| crystal | space group | functional | interband ε2 (3 eV) | interband ε2 (5 eV) |
|---|---|---|---|---|
| CoNiRh4Ga2 | No. 123 | DFT-r2SCAN | 17 | 6.1 |